Computed values

compound & space group & case & theory & remark & result \\
\hline
FeAs4 & C2/m & (001) surface, 13.9 Å film & DFT-r2SCAN & doubtful: it includes the strain energy of another functional's geometry & γ_surf 1.36 J/m² \\
Ag₄Cu₃Al & R3m & gold substituting for silver (site 1 of 4), 1/16 substitution & DFT-PBEsol & - & DOS within ~0.4 eV of E_F 0.285 states/eV per atom \\
Ti₃MoRh (001) & Cmcm & film thickness 6.6 Å & HSE12s & doubtful: it includes the strain energy of another functional's geometry & γ_surf 2.40 J/m² \\
V5RuGa2 & P-4m2 & Fe substituting for V (site 1 of 2), 1 in 20 & DFT (LDA) & - & DOS within ~0.4 eV of E_F 0.943 states/eV per atom \\
FePt₄Pd & P4/mmm & - & DFT (LDA) & - & DOS within ~0.2 eV of E_F 1.369 states/eV per atom; spin polarisation near the Fermi level 8.01 %; maximum site-projected spin moment 2.731 μB \\
cristobalite-type PNO & I2₁2₁2₁ & antimony substituting for phosphorus, 1/12 substitution & PBE0 & doubtful: the cell isn't fully relaxed & calculated widest band gap in the vicinity of the Fermi level 5.419 eV; calculated energy of the lowest unoccupied state relative to the highest occupied state 5.419 eV \\
Hf₂CSb (11-20) & R-3m & film thickness 6.8 Å & DFT-r2SCAN & - & calculated band-gap energy 0.00 eV \\
Ta₂NbWRu₂ & Cmmm & - & DFT-r2SCAN & - & average volume per atom 16.1 Å3/atom \\
Ba2CaIn2Sb4 & C2/m & neutral Ba vacancy, 36-atom cell & DFT-r2SCAN & - & maximum host-atom displacement Δr_max 0.171 angstrom \\
V₃Ru₂ (110) & P4/mmm & film thickness 4.2 Å & vdW-DF3-opt1 & - & vacuum work function 4.79 eV \\
TiRuRhAl (110) & F-43m & film thickness 10.6 Å & r2SCAN+rVV10 & - & vacuum work function 4.55 eV \\
silver sesquioxide (Ag₂O₃) & Fdd2 & (110) face, film thickness 8.1 Å & DFT-PBEsol & - & γ_surf 0.83 J/m² \\
Ta₂MoGa (110) & P4/mmm & film thickness 4.7 Å & rMS-RPBEl & - & DOS within ~0.2 eV of E_F 0.822 states/eV per atom \\
Cu₈In₃Sn & Cm & - & DFT-r2SCAN & - & DOS within ~0.4 eV of E_F 0.206 states/eV per atom \\
V2CuPtPd12 & I4/mmm & - & PET-OMAD-S (machine-learned potential) & - & average volume per atom 14.1 Å3/atom \\
Sr₂Zn₂HgAl & P-6m2 & - & DFT-r2SCAN & doubtful: the cell and its end members may not have kept one structure & formation energy referenced to the P-6m2 phases of Sr₂Zn₃Al and Sr₂Hg₃Al -9.951 meV atom⁻¹ \\
UBi₂O₆ & P-3m1 & - & HISS & - & calculated minimum direct band gap 3.926 eV \\
SrPdTe & P6₃/mmc & sulfur substituting for tellurium, 1/18 substitution & DFT-HSE06 & - & substitution energy E_sub 0.19 eV \\
Mg₅PdAg₄ & - & (101) surface slab, ~13 Å thick ({510} of the parent cubic lattice) & vdW-DF2 & - & vacuum work function 4.02 eV \\
Sc2PbZrO6 & R3 & Fe substituting for Sc (site 2 of 2), 1 in 8 & optPBE-vdW & - & M_tot per cell 5 μB; maximum site-projected spin moment 3.939 μB \\
HfTi₂SiO₈ & Cmm2 & iron substituting for titanium (site 2 of 2), 1/4 substitution & DFT-r2SCAN & - & lattice parameter along the a axis 6.409 angstrom; unit cell dimension b 6.506 angstrom; lattice parameter c 5.881 angstrom; mean dopant-site bond length (CN = 6) 1.932 angstrom; relative change in mean atomic volume -0.300 % \\
TiTa₅C₃ & R3 & niobium substituting for tantalum (site 2 of 3), 1/20 substitution & PET-OMAD-S (machine-learned potential) & - & substitution energy E_sub 0.17 eV \\
Ga₃AlP₂Sb₂ & R3m & cadmium substituting for gallium (site 1 of 3), 1/12 substitution & DFT-HSE06 & - & substitution energy E_sub 0.57 eV \\
PdNiSb & F-43m & - & DFT-PBEsol & - & DOS within ~0.4 eV of E_F 0.656 states/eV per atom \\
RbLiBr2 & Immm & (100) surface, 4.3 Å film & DFT-r2SCAN & - & electron affinity 1.27 eV \\
SrZn₁₁ & I4₁/amd & - & PET-OMat-S (machine-learned potential) & - & formation enthalpy -0.17 eV atom⁻¹ \\
RuNi₄Al₅ & P4/m & neutral ruthenium-on-nickel antisite, supercell size: 30 atoms & TM & - & DOS within ~0.4 eV of E_F 0.443 states/eV per atom \\
PH4Br & P4/nmm & sheet, 3 layers & rev-vdW-DF2 & - & IP 7.17 eV \\
YCuSi & P6₃/mmc & scandium substituting for yttrium, 1/8 substitution & DFT-r2SCAN & - & DOS within ~0.4 eV of E_F 0.411 states/eV per atom \\
Ca₃Ni₂Sn₄ (010) & C2/m & film thickness 6.8 Å & DFT-HSE06 & doubtful: it includes the strain energy of another functional's geometry & γ_surf 0.91 J/m² \\
Ir₂B₃ & P6₃/mmc & neutral helium at an interstitial site, supercell size: 70 atoms & DFT-PBEsol & doubtful: the cells may differ in a second way, such as a distortion that only some of them made, so their differences needn't come from the stated change & DOS within ~0.4 eV of E_F 0.228 states/eV per atom \\
Cs₃F₂Cl (10-10) & P-3m1 & film thickness 7.6 Å & DFT-PBEsol & - & IP 5.48 eV \\